Task: estimate the r2SCAN result for BaAu2O4 in I4_1/a (at 600 K).
Answer: cubic force at classical thermal amplitudes (% of harmonic) 21, 4ph percentage of the scattering rate of heat-carrying modes 10 and wave-like tunneling share of κL in percent 6

Q: What does r2SCAN+rVV10 and r2SCAN give for AgIn3Se5 in P1 (remark: signs depend on the cell's orientation)?
A: The piezoelectric constant d11 is 3.6 pC/N, the piezoelectric constant d12 is 0.9 pC/N, the piezoelectric constant d13 is -4.3 pC/N, the piezoelectric constant d14 is -8.0 pC/N, the piezoelectric constant d15 is 1.8 pC/N and the piezoelectric constant d16 is 0.5 pC/N.

Q: What does HSE06 + SOC give for conduction electrons in Engel's salt (KMgH9C2O10)?
A: The 600 K Seebeck coefficient when doped to 1e+18 carriers per cubic centimeter is -515 μV K⁻¹, the 600 K Seebeck coefficient when doped to 1e+19 carriers per cubic centimeter is -319 μV K⁻¹ and the 600 K Seebeck coefficient when doped to 1e+20 carriers per cubic centimeter is -140 μV K⁻¹.

Q: What does r2SCAN+rVV10 and r2SCAN give for CuAlP2Se6 in R3?
A: The largest longitudinal component of the piezoelectric stress tensor in any direction is 0.10 C/m², the largest longitudinal piezoelectric charge coefficient is 2.1 pC/N, the max. shear d coefficient is 4.6 pC/N, the hydrostatic piezoelectric strain coefficient (magnitude) is 1.0 pC/N, the maximum g33 over all directions is 42.4 mV m/N and the highest thickness coupling coefficient k_t² is 0.3 %.